Simulation summary

We ran r2SCAN on Sr2Th2GeSe3 in I4/mmm and found that its surface energy of the most stable facet and termination is 0.41 J/m² and its WF of the most easily formed facet in its most stable termination is 1.86 eV.
When tetragonal Al₄CuPtNa₂Ge₂ in I4/mmm, #139 is calculated with r2SCAN, the enthalpy of formation is -0.4 eV atom⁻¹.
When rhombohedral ScGeH₃CO₃ in R3̄, #148 is calculated with r²SCAN+D4, the B0 is 26 GPa.
When tetragonal Sn₄CuNi₁₆PTeSe in I4mm, #107 is calculated with r2SCAN (remark: the magnetic order is undecided), the maximum local moment m_max is 0.20 μB, the saturation magnetisation μ_0M_s is 0.01 T, the abs((N_↑ − N_↓)/(N_↑ + N_↓)) at EF is 1 % and the lowest energy among non-FM spin configurations, referenced to FM is 0.1 meV per magnetic atom.
We ran the study of a defect (r²SCAN, against HSE06's band edges) on hydrogen at an interstitial site (Hᵢ) in orthorhombic Cu₃LaSeS₂ in Pnma, #62 and found that its defect formation energy at mid-gap under the most favorable growth conditions is 1.61 eV.
When hexagonal Mo₅Sb₂P₄ in P6̄m2, #187 is calculated with r2SCAN, the magnetic moment is 0.0 μB/atom.
We ran r2SCAN on tetragonal Cu₃PSe₂S₂ in P4̄2₁m, #113 and found that its B0 is 79 GPa.
When InTi4N3 in P63/mmc is calculated with r2SCAN, the ρ_calc is 6.12 g/cm³, the energy relative to the most stable decomposition products is -14 meV per atom, the cohesion energy is 6.03 eV atom⁻¹ and the electronic density of states at the Fermi level N(EF) is 0.23 per eV per atom.
When the (1 1 0) face of ullmannite-type PdSbS in P2₁3, #198 is calculated with RPBE, the oxygen adsorption energy calculated with the RPBE functional is 1.27 eV, the ΔE_ads(CO) at the RPBE level is -0.70 eV and the RPBE adsorption energy difference ΔE_O − ΔE_CO is 1.97 eV.
When KInGe4Se10 in I-4 is calculated with r²SCAN+rVV10, the ρ_calc is 3.58 g/cm³, the energy relative to the most stable decomposition products is 45 meV per atom and the cohesion energy is 3.39 eV atom⁻¹.
When monoclinic Co₄Ca₇Na₅N₁₂ in Pm, #6 is calculated with r2SCAN, the ρ_calc is 3.04 g/cm³, the energy relative to the most stable decomposition products is 57 meV per atom and the cohesion energy is 3.94 eV atom⁻¹.
When orthorhombic TiGd₂O₅ is calculated with HSE06, the calculated smallest direct gap is 5.25 eV.
We ran r2SCAN on the (012) surface of Nb6O in Fddd and found that its surface energy is 2.4 J/m².
When rhombohedral Zr₂ZnN₃ in R3m, #160 is calculated with r2SCAN, the elastic shear modulus is 99 GPa and the Young's modulus of elasticity is 257 GPa.
When MnNi in I41/amd is calculated with r2SCAN, the enthalpy of formation is -0.2 eV atom⁻¹.
We ran HSE06 on alpha-trilithium nitride and found that its calculated smallest direct gap is 2.22 eV.